crystal & space group & functional & result \\
\hline
Fe8SiO12 & P21/m & r2SCAN+U & calculated min. direct gap 0.81 eV \\
monoclinic Pt$_{7}$Nd$_{3}$Sb$_{4}$ & C2/m, monoclinic & r2SCAN meta-GGA & interband contribution to ε$_{2}$ at 0.5 eV 44; interband contribution to ε$_{2}$ at 0.75 eV 34; interband contribution to ε$_{2}$ at 1 eV 23; interband contribution to ε$_{2}$ at 1.25 eV 20; interband contribution to ε$_{2}$ at 1.5 eV 21; interband contribution to ε$_{2}$ at 2 eV 19 \\
tetragonal AuVHf$_{2}$N & P4/mmm, tetragonal & r2SCAN meta-GGA & avg. Bader charge (Hf) 1.69 e; avg. Bader charge (V) 0.94 e; avg. Bader charge (Au) -2.30 e; avg. Bader charge (N) -2.03 e \\
NaIrH2Cl8 & C2/m & r2SCAN+rVV10 & magnitude of the Ir spin magnetic moment with spin-orbit coupling 0.70 μ_B \\
monoclinic TaPaNa$_{2}$N$_{4}$ & P2/m, monoclinic & r2SCAN shifted to the HSE06 gap & refractive index along c* at a wavelength of 589 nm 2.34; refractive index along the b axis at 589 nm 3.03; refractive index n$_{a}$ at 589 nm 3.09 \\
monoclinic Ga$_{4}$Cu$_{2}$Hf$_{3}$ & C2/m, monoclinic & r2SCAN meta-GGA & R(450 nm) 44 %; R(550 nm) 47 %; R(633 nm) 49 %; R(650 nm) 49 % \\
PdGa2Br4Cl4 & C2/m & r2SCAN+rVV10 & conduction-band density-of-states effective mass 10 m_0; CB effective density of states at room temperature 8.1e+20 per cm³; CB1–CB2 separation 2.32 eV; hole effective mass 12 m_0; m$_{dh}$* 16 m_0; VB effective density of states at room temperature 1.6e+21 per cm³ \\
tetragonal GdSb$_{2}$O$_{4}$Cl & P4/mmm, tetragonal & r2SCAN shifted to the HSE06 gap & refractive index at 589 nm (E ⊥ c) 2.48; c-axis refractive index at 589 nm 2.41 \\
Co5CuAl6 & Cmmm & r2SCAN meta-GGA & magnetisation μ$_{0M}$ 0.004 T; DOS spin polarization at E$_{F}$ -14 % \\
trigonal GaFeMoC & P$\bar{3}$m1, trigonal & r2SCAN meta-GGA & average Bader volume of Mo 13.6 Å^3; average Bader volume of Fe 9.9 Å^3; average Bader volume of Ga 15.4 Å^3; average Bader volume of C 8.9 Å^3 \\
orthorhombic Co$_{2}$MoGe$_{3}$ & Pmc2$_{1}$, orthorhombic & r2SCAN meta-GGA & 4p orbital population per Ge atom (occupied states) 2.8; mean energy of the filled germanium 4p states measured from the Fermi level -3.40 eV \\
orthorhombic AuGeSe & Pca2$_{1}$, orthorhombic & r2SCAN meta-GGA & real dielectric function ε$_{1}$(633 nm) 4.3; imaginary dielectric function ε$_{2}$(633 nm) 24 \\
tetragonal InPt$_{5}$Ni$_{2}$La$_{2}$ & P4/mbm, tetragonal & r2SCAN meta-GGA & CIE L* 80; CIE a* -1; b* (CIELAB color) 4; C*$_{ab}$ 4 \\
monoclinic Pb$_{2}$P$_{3}$O$_{10}$ & Cm, monoclinic & r2SCAN meta-GGA & interband contribution to ε$_{2}$ at 0.5 eV 2.4; interband contribution to ε$_{2}$ at 0.75 eV 3.2; interband contribution to ε$_{2}$ at 1 eV 2.9; interband contribution to ε$_{2}$ at 1.25 eV 1.0; interband contribution to ε$_{2}$ at 1.5 eV 0.55; interband contribution to ε$_{2}$ at 2 eV 0.93 \\
rhombohedral Pu$_{3}$K$_{4}$SbS$_{8}$ & R$\bar{3}$m, rhombohedral & r2SCAN+rVV10 shifted to the HSE06 gap & refractive index n (λ → ∞) 2.30; ε$_{∞}$ 5.28; refractive index at 589 nm 2.45; static electronic birefringence 0.259; birefringence (λ = 589 nm) 0.364; energy at which direct absorption first reaches 1 per micrometre 2.56 eV \\
monoclinic V$_{2}$MnS$_{4}$ & C2/m, monoclinic & r2SCAN meta-GGA & slope of E$_{g}$ versus pressure -8.2 meV/GPa; calculated bandgap volume deformation potential α$_{V}$ 0.60 eV; calculated change in the smallest direct energy gap per unit volumetric strain 0.71 eV; slope of ln(magnetic moment) vs. ln(volume) 0.49; K 73.7 GPa \\